Calculated properties

wurtzite GaN doped with 16.7% Gd on the cation sites, (0001) film, equibiaxial strain +1%, one SQS realization, cell contents Ga40Gd8N48
functional: r2SCAN+rVV10
remark: not checked against measurements
longitudinal sound speed along c at open circuit: 6.69 km/s

methylated silica glass (SiCOH) with equal numbers of methyl groups and Si atoms (simulation cell Si22C22O33H66), reaction Si-O + NH3 → Si-NH2 + H-O of one molecule with one Si-O bond, for one representative 1.63 Å Si–O bond, attacked Si coordinated by 3 O and 1 C, leaving O by 2 Si, Si–O–Si angle 148°
functional: r2SCAN on r2SCAN+rVV10 geometries
remark: barely checked against measurements; the glass is a bond-switching model; probably about 0.2 eV too low, to judge by coupled cluster on molecules
transition-state energy (relative to the free gas and the empty glass): 1.79 eV
activation barrier (from the molecule's lowest state beside the bond): 1.64 eV

amorphous InGaO_x (In/Ga = 1/5), O atom (bonded to 1 In and 2 Ga; 2.96 Å from the defect) at interstitial H (charge -1; as H on metal; nearest metals Ga at 1.6 Å, In at 2.5 Å, Ga at 3.0 Å, Ga at 3.2 Å and Ga at 3.5 Å)
functional: r2SCAN meta-GGA
remark: not checked against measurements; a learned potential made the glass; usually not the lowest form at this charge; without the cell's charged background, about 0.2 eV higher per unit of positive charge; with the core hole its sign may differ
initial-state O 1s binding-energy shift (relative to its element's mean in the defect-free film): -0.42 eV
initial-state O 1s binding-energy shift (relative to the same atom without the defect): -0.06 eV

hydroxylated monoclinic HfO2(-111), with 2.3 terminal OH and 2.3 bridging OH per nm², Ti atom (in C9H21O3Ti; bonded to 3 O, and to 2 O of the surface) of the adsorbed product of the step O-H* + Ti(OiPr)4 → O-Ti(OiPr)3* + iPrOH, coverage 0.76 per nm²
functional: HSE06 ΔSCF on r2SCAN+rVV10 geometries
remark: its lab check passed, but had no case like this; its calibration, in a metal, may not carry over; the product may have lower forms; less sure for a transition metal in a compound
core-level Ti 2p3/2 binding energy (from the vacuum level of the adsorbate-free surface, calibrated to one measured line): 462.64 eV

D022 NbPd3 (space group I4/mmm)
functional: DFT (PBEsol)
remark: not checked against measurements
product ρλ of resistivity and mean free path (constant mean free path, along a): 11.6 ×10⁻¹⁶ Ω m²
product ρλ of resistivity and mean free path (constant mean free path, along c): 18.3 ×10⁻¹⁶ Ω m²
product ρλ of resistivity and mean free path (constant mean free path, averaged over directions): 13.2 ×10⁻¹⁶ Ω m²

B2 MgTl (space group Pm-3m), r2SCAN structure
functional: PBEsol + Boltzmann transport with a constant mean free path
remark: not checked against measurements
transverse orbital magnetoresistance Δρ/ρ (averaged over three axes, with field times mean free path at 100 T nm): 1.6 %
transverse orbital magnetoresistance Δρ/ρ (averaged over three axes, with field times mean free path at 1000 T nm): 40 %
longitudinal orbital magnetoresistance Δρ/ρ (averaged over three axes, with field times mean free path at 100 T nm): 0.75 %
longitudinal orbital magnetoresistance Δρ/ρ (averaged over three axes, with field times mean free path at 1000 T nm): 13 %

zircon-type HfSiO4, point defect S_O
functional: DD-RSH-CAM
transition level above valence band (+4/+2): 2.41 eV
transition level below conduction band (+4/+2): 6.45 eV
transition level above valence band (+2/0): 2.80 eV
transition level below conduction band (+2/0): 6.06 eV
transition level above valence band (0/-2): 7.32 eV
transition level below conduction band (0/-2): 1.55 eV

amorphous phase of InGaZnO4 (3 K/ps quench), O atom (bonded to 1 In, 1 Ga and 1 Zn; 2.95 Å from the defect) at interstitial H (charge -1; as H on metal; nearest metals Zn at 1.6 Å, Zn at 1.8 Å, Ga at 3.0 Å, Zn at 3.4 Å and Zn at 3.4 Å)
functional: HSE06 on r2SCAN geometries
remark: such values missed their lab check; a learned potential made the glass; usually not the lowest form at this charge; includes a lasting rearrangement of the glass
quadrupole coupling C_Q of ¹⁷O: 5.85 MHz

amorphous TiO2 with 4.1 OH per nm², reaction Ru(tmm)(CO)3 → Ru(tmm)(CO)2* + CO (Ru(tmm)(CO)3 = tricarbonyl(trimethylenemethane)ruthenium) at a full inhibitor layer of ethanol (bound by EtOH + OH* → C2H5O* + H2O; 4.1 per nm²), less one molecule per cell,, 1.46 nm² cell
functional: optB88-vdW//r2SCAN+rVV10
remark: not checked against measurements; an unconfirmed saddle; one patch of a glass that a learned potential made
transition-state energy (relative to the separated reactants): 0.81 eV
activation barrier (from the adsorbed state): 1.62 eV
shift of the transition-state energy by the inhibitor (inhibited less uninhibited surface, each at its best site): 0.09 eV

reactant complex (RC) of the protolysis RhF6(g) + HI(g) → RhF5I(g) + HF(g), on the quartet potential energy surface
functional: ωB97X-D3(BJ)
H-F distance (bond that the reaction forms): 2.61 Å
H-F Mayer bond order (bond that the reaction forms): 0.00

extra H atom at an interstitial site near the amorphous Al2O3/amorphous In3GaZn2O8 interface, distance to interface 1 = 2.3 Å, in a-Al2O3, CN(O) = 1 at q = +1, CN(Ga) = 1 and CN(In) = 1 at q = -1
functional: HSE06 hybrid DFT
remark: one site in one model; shallow levels aren't counted
stable charge across the gap of amorphous In3GaZn2O8: 1 e

reaction CF3SO3H(g) + e⁻ → SO2(OH)⁻(g) + CF3⁺(g) + e⁻, parent molecule: trifluoromethanesulfonic acid
functional: CCSD(T)//ωB97X-D3(BJ)
remark: not checked against measurements
thermochemical threshold energy at 0 K: 8.70 eV

dissociation of adsorbed CH3CH2CHC into adsorbed CH3CHCHC and H on Mo(110)
functional: harmonic transition-state theory on rev-vdW-DF2
remark: this method missed its lab check on barriers
log10 of the forward rate constant in s⁻¹ (200 °C): 10.9
log10 of the forward rate constant in s⁻¹ (300 °C): 11.3
log10 of the forward rate constant in s⁻¹ (400 °C): 11.5
log10 of the backward rate constant in s⁻¹ (300 °C, per site at unit coverages): 6.1

surface-hydroxylated α-Al2O3(0001) with 15.3 OH_br per nm², etch step *Al + *OH + HF(g) + NH3(g) → *Al-F + H2O(g) + NH3(g) (HF turning OH into H2O, with NH3 as the proton's relay), lateral cell area of 1.37 nm²
functional: r2SCAN+rVV10
remark: not checked against measurements
co-adsorption energy of both molecules before reaction (negative if bound): -1.34 eV
reaction energy (from the separated reactants to the separated products, at the best site found): -0.74 eV

methylated a-SiO2 (SiOCH model) with 2.8 Si-CH3 and 1.4 OH per nm², reaction O-H* + Ru(PhEt)(Et-chd) → O-Ru(PhEt)(Et-chd·H)* (Ru(PhEt)(Et-chd) = (1-ethyl-1,4-cyclohexadiene)(ethylbenzene)ruthenium) at a full inhibitor layer of (dimethylamino)trimethylsilane (bound by SiMe3(NMe2) + H* → SiC3H9* + C2H7N; 0.7 per nm²), lateral cell area: 1.45 nm²
functional: optB88-vdW//r2SCAN+rVV10
remark: not checked against measurements; one patch of a glass that a learned potential made; the slab may have a lower form
reaction energy (from the separated reactants to the adsorbed products): -0.48 eV

wurtzite GaN (space group P63mc), Sn on Ga's site, charge +1, atom: N with 3 Ga at 1.97 Å and 1 Sn at 2.05 Å, 2.1 Å from the defect
functional: r2SCAN meta-GGA
Bader charge of N (ground state): -1.60 e
change in the Bader charge of N (from the perfect crystal): 0.01 e

gaseous Ti(N(CH3)2)2Cl2
functional: PBE0-D3(BJ)
Ti-N distance (centre to ligand): 1.851 Å
Ti-Cl distance (centre to ligand): 2.241 Å
intrinsic atomic orbital charge on the central Ti: 1.25 e
Bader charge on the central Ti: 2.07 e

Si at the Cu/TiN coincidence phase boundary with (111) planes facing each other and N-terminated TiN, solute on an Cu site, 0.8 Å from the interface, 0.66 nm²/solute, 4:3 matched surface cells, rotated 30°, TiN strained by -2.4%/-2.4%
functional: r2SCAN meta-GGA
remark: not checked against measurements; an idealized interface, with no sites tried inside the TiN
segregation energy from a substitutional site in bulk Cu (negative if bound): 0.17 eV

single Pt atom adsorbed at the B step edge (triangular microfacet) of Cu(111)
functional: DFT (PBEsol)
remark: the adatom is metastable, as it's lower once it enters or rearranges the surface
energy at the step's foot relative to the terrace: -1.104 eV

aqueous conversion of [Fe(NH3)6]²⁺ (octahedral, quintet) to [Fe(NH3)6]²⁺ (octahedral, singlet)
functional: r2SCAN-D4/SMD//B3LYP-D4 with no outer waters
remark: not checked against measurements
standard Gibbs energy change at 25 °C: 35.7 kJ/mol

NbOCl(OH)4²⁻ (aq), dist. oct., spin mult. 1
functional: B3LYP-D4/C-PCM with no outer waters
O-H bond length of the most positive H: 0.970 Å
zero-point energy: 141.7 kJ/mol
coordination number of Nb: 6

bixbyite In2O3 (space group Ia-3), As on In's site, S6-symmetric In site, charge +2
functional: r2SCAN meta-GGA
distance from As to O (the 6 nearest O): 1.89 Å
stretching force constant between As and O (the 6 nearest O): 4.1 eV/Å²

planar defect with a translation vector near [0.67 -0.67 0.5] derived from the (1 1 0) anti-phase boundary of shift 1/2[1 -1 1] in IrAl with the CsCl structure
functional: RPBE
remark: not checked against measurements; it slid to another displacement vector as it relaxed
antiphase boundary energy: 0.440 J/m²

gaseous TeMe(vinyl), name: methyl(vinyl)tellurium
functional: binary-encounter-Bethe (BEB) theory on Hartree-Fock orbitals with an ωB97M-V threshold
remark: not checked against measurements
peak total electron-impact ionization cross section: 13.1 Å²
electron energy at the peak of the ionization cross section: 63 eV

zinc-blende InAs (space group F-43m), Al on In's site, neutral, 1e20 defects/cm³, 300 K, relaxation-time approximation
functional: PBEsol (partly with r2SCAN force constants) + T-matrix and Boltzmann transport
remark: the same calculation in r2SCAN missed its lab check; the host's gap nearly or wholly closes in this functional
phonon frequency (below which 50% of the heat is carried): 0.95 THz
phonon mean free path (below which 50% of the heat is carried): 320 nm

H/Si(110) (H-capped everywhere but the reacting site), band of the bend of SiH bonded to Ge and two Si (2 modes per cell) at the reacting site after the step GeH3* → GeH* + H2(g) (at two bonded surface atoms (Ge-GeH3 and Ge-H)), lateral cell size 1.3 nm²
functional: DFT (PBEsol)
remark: not checked against measurements; the product may have lower forms
infrared intensity (per cell, field normal to the surface): 0.7 km/mol

HfAl (space group Cmcm, orthorhombic), Hf excess of 0.2 at.%
functional: RPBE + transition-state theory with r2SCAN vibrations
remark: the same calculation in r2SCAN missed its lab check on diffusion in compounds; a lower path may exist
Arrhenius activation energy at 300 °C of the net-transport (not tracer) diffusivity of Al (along a): 2.46 eV
log10 of the net-transport (not tracer) diffusivity of Al in cm²/s at 100 °C (along a): -37.2
log10 of the net-transport (not tracer) diffusivity of Al in cm²/s at 300 °C (along a): -25.6
log10 of the net-transport (not tracer) diffusivity of Al in cm²/s at 400 °C (along a): -22.4

oxidation of the Si-Si bond in the silicon cluster model Si(SiH3)2(OH)-SiH3 by H2O2 in aqueous solution, no further explicit waters, etchant at 1 mol/L, one-step oxidation
functional: r2SCAN-D4/SMD//B3LYP-D4
remark: this method missed its lab check; a closed shell was kept, though an open one is lower
Gibbs energy barrier at 25 °C (largest rise from the reactants or any minimum reached first): 82.2 kJ/mol
log10 of the Eyring rate per bond in s⁻¹ (25 °C, 1 mol/L of etchant): -1.6

the gas-phase dissociation AlCl → Al + Cl
functional: B2GP-PLYP-D3(BJ)//ωB97X-D3(BJ)
remark: not checked against measurements
bond dissociation energy at 0 K: 5.15 eV

bare Ru(0001), C atom (bonded to 2 F, and to 2 Ru of the surface) of intact adsorbed CF2, coverage 0.99 per nm²
functional: PBEsol ΔSCF on r2SCAN+rVV10 geometries
remark: its lab check passed, but had no case like this
core-level C 1s binding energy (from the Fermi level, calibrated to one measured line): 286.71 eV

gaseous InCl(NMe3), name: chloro(trimethylamine)indium
functional: ωB97M-V without VV10//ωB97X-D3(BJ)
remark: not checked against measurements
mean static electronic polarizability: 16.4 Å³

Ta_Nb in NbSi2(10-12) (Si-terminated, site depth 4.1 Å)
functional: RPBE on rescaled rev-vdW-DF2 geometries
remark: the same calculation in rev-vdW-DF2 missed its lab check on pure metals
substitution energy (Ta taken from solid Ta, Nb returned to solid Nb): 0.22 eV